DFT results

Q: What does DFT (r2SCAN) give for orthorhombic PbZn2O4 (110) (Imma)?
A: The surface energy is 0.94 J/m².

Task: estimate the DFT (r2SCAN) result for orthorhombic GeS2 (100) (Ibam).
Answer: surface energy 0.04 J/m²

Q: What does DFT (r2SCAN) give for triclinic Ba6Bi2O11 (120) (P1) (remark: may be polar)?
A: The surface energy is 0.77 J/m².

Task: estimate the DFT (r2SCAN) result for hexagonal VS (10-10) (P6_3/mmc).
Answer: surface energy 1.22 J/m²

Task: estimate the DFT (r2SCAN) result for cubic Li3La3As4 (211) (I-43d).
Answer: surface energy 0.47 J/m²

Task: estimate the DFT (r2SCAN) result for orthorhombic TcRu3 (001) (Pmm2).
Answer: surface energy 3.00 J/m²

Q: What does DFT (r2SCAN) give for tetragonal CuFeSe2 (111) (I-42d) (remark: may be polar)?
A: The surface energy is 0.51 J/m².

Task: estimate the DFT (r2SCAN) result for rhombohedral TiMnCo4Ge2 (01-15) (R-3m).
Answer: surface energy 2.30 J/m²